Computed values

Formula  Symmetry  System  Functional  Remark  Result
copper  Fm3̄m, no. 225  randomly placed P atoms on Cu sites, defect-to-lattice-site ratio 2.9:100  GGA-PBEsol  -  closest P···P contact 2.93 Å; closest P···Cu contact 2.34 Å; closest Cu···Cu contact 2.46 Å
[Pb(HO₂)₃(H₂O)]⁻(aq)  -  seesaw, singlet, ligand bound by 3 O, protonated at O ×3; ligand, in any protonation state: peroxide  B3LYP-D4/C-PCM with 12 explicit outer waters  -  avg. d(Pb–O_ligand) 2.411 Å; average Pb–O distance to the coordinated water molecules 2.686 Å; nHB donated to outer-shell waters 2; count of accepted hydrogen bonds from outer-sphere water 7
amorphous In2O3  -  O atom (neighbours In at 2.07 Å (which has 4 O), In at 2.11 Å (5 O), In at 2.17 Å (6 O); 2.59 Å from the defect) at an O vacancy holding one H (charge +1; as H on metal; the missing O was bonded to 3 In; nearest metals In at 1.9 Å, In at 2.3 Å, In at 2.4 Å, In at 3.4 Å and In at 4.0 Å)  r²SCAN  not checked against measurements; a learned potential made the glass; without the cell's charged background, about 0.2 eV higher per unit of positive charge; with the core hole its sign may differ  O 1s BE shift (initial state only) vs. mean O BE of the defect-free film -0.04 eV; O 1s binding energy shift without final-state effects, relative to the same atom in the absence of the defect 0.56 eV
wurtzite aluminium nitride  P6₃mc, no. 186  N-on-Al antisite (N_Al), charge -3, spin 1/2, about C1 symmetry, nucleus: Al with 4 N at 1.81 to 1.90 Å, 2.89 Å from the atom with the most spin  r²SCAN on HSE06 geometries  the sign means little, as η is near 1  aluminum-27 nuclear quadrupole coupling eQV_zz/h 4.20 MHz
α-trisilicon tetranitride  P31c, no. 159  vanadium replacing Si, Wyckoff 6c, CN = 4 (N), d_avg = 1.74 Å  DD-RSH-CAM  this method missed its lab check on levels  emission FWHM at 300 K for electron capture in charge state 0 0.73 eV
fcc metallic silver  -  substitutional Au (Au_Ag)  r²SCAN  the same calculation in PBEsol missed its lab check  isotropic elastic dipole (positive for lattice expansion) 0.1 eV
capacitor stack at 0 V (film: wurtzite Al₀.₇₅Sc₀.₂₅N (0001), both electrodes: Hf (0001))  -  monodomain film with 8 cation planes, chemically ordered with the minority cation in zigzag chains, lattice mismatch taken up by straining the hcp Hf  LDA on r²SCAN+rVV10 geometries  the same calculation in HSE06 missed its lab check; an interface reacted  electron SBH at the interface on the tail side of the polarization vector 0.75 eV; n-type Schottky barrier with polarisation pointing towards the interface 1.44 eV; φBp at the interface where P points from the electrode into the film 2.83 eV; hole injection barrier at the electrode to which the polarization points 2.14 eV
m-hafnium(IV) oxide  -  interstitial vanadium diffusion, path: the lowest for long-range travel along one line, charge +2  GGA-PBEsol  not checked against measurements  migration barrier 2.37 eV
diamond cubic elemental silicon  Fd3̄m, no. 227  Li–O complex (Liᵢ–Oᵢ), charge +1, Cs symmetry, local vibrational mode: the 3rd highest of 4, mainly a stretch of O-Li  r²SCAN  -  angular deviation from ⟨100⟩ of the motion of the lithium atom in the defect 26 °
ruthenium monoaluminide  Pm3̄m, no. 221  Fe diffusion by exchange with a vacancy, at a Ru lattice site with a paired Ru vacancy, rich limits bounded by the pure elements or by spontaneously forming vacancies, no competing compounds included  optB86b-vdW on r²SCAN geometries  the same calculation in r2SCAN missed its lab check; an upper bound; diffusion in real samples may be far faster  Ea for diffusion, equilibrium cv, Ru-rich 3.89 eV; Ea for diffusion, equilibrium cv, Al-rich 2.64 eV
O-deficient site (V_O) with added N close to the a-SiO₂/a-InGaZnO₄ interface  -  a-InGaZnO₄ side of interface 1, d = 6.4 Å  HSE  one site in one model; shallow levels aren't counted; includes a wider rearrangement of the stack  q(EF = E_VBM), a-InGaZnO₄ 4 e; stable charge q with the Fermi energy at the amorphous InGaZnO₄ conduction-band edge -1 e
gaseous PtF4  -  name: platinum tetrafluoride  CCSD(T)//ωB97X-D3(BJ)  not checked against measurements  IE_ad 12.70 eV; vertical electron affinity (VEA) 5.09 eV; EA_ad 5.37 eV; anion vertical detachment energy 5.60 eV
ligand-exchange reaction SiH₃N(CH₃)₂(g) + Al(C₂H₅)₃(g) → SiH₂(CH₂CH₃)(N(CH₃)₂)(g) + AlH(C₂H₅)₂(g)  -  -  PW6B95-D3(BJ)//ωB97X-D3(BJ)  not checked against measurements  ΔH of reaction at 298 K -10.4 kJ/mol
gas-phase reaction Sc(Me-amd)3 → Sc(Me-amd)2(CH3) + CH3NCNCH3  -  Me-amd: N,N'-dimethylacetamidinate  optB88-vdW//PBE0-D3(BJ)  not checked against measurements  molar reaction enthalpy at 298 K 257.8 kJ/mol
Mo(321) surface reaction step Al(CH₃)₃Cl(s) + MoCl₄(s) → Al(CH₃)₂Cl(s) + Mo(CH₃)Cl₄(s), with (s) denoting an adsorbed surface species  -  -  optB88-vdW//rev-vdW-DF2  the same calculation in rev-vdW-DF2 missed its lab check; the barrier may be far too high, as the path may not begin at the reactant's lowest pose; only an estimate, as no saddle converged; further bonds break past the saddle  ΔE‡ from the separately adsorbed reactants 1.46 eV
amorphous In-Ga-Zn oxide (In:Ga:Zn = 5:1:6)  -  In atom (bonded to 4 O and 1 H; to 4 O without the defect; 2.03 Å from the defect) at interstitial H (charge -1; as H on metal; nearest metals Zn at 1.7 Å, In at 2.0 Å, In at 2.6 Å, Zn at 3.0 Å and Ga at 3.1 Å)  HSE06 on r²SCAN geometries  such values missed their lab check, which had only other elements; a learned potential made the glass; usually not the lowest form at this charge  ¹¹⁵In nuclear quadrupole coupling constant (C_Q) -414 MHz